| compound | symmetry | theory | remark | enthalpy of mixing ΔH_mix from the P4̄2m end members Cu₂MoTe₄ and Ag₂MoTe₄ [meV/atom] |
|---|---|---|---|---|
| orthorhombic CuAgMoTe₄ | P222, no. 16 | HSE06 | doubtful: it includes the strain energy of another functional's geometry | -1.402 |